Task: estimate the DFT (PBEsol) result for the (110) surface of TiNbRu2 (Fm-3m) (4.4 Å film).
Answer: work function φ 4.42 eV

Q: What does PW91 give for orthorhombic Au2Ag(010) (Immm) (4.1-Å-thick slab)?
A: The work function φ is 4.85 eV.